{"formula": "ordered Ba0.5Sr0.5Ir", "sg": "Pmc2_1", "xc": "optB88-vdW", "remark": "doubtful: it includes the strain energy of another functional's geometry", "energy relative to the composition-weighted average of BaIr and SrIr in their Pnma forms [meV/atom]": 7.333}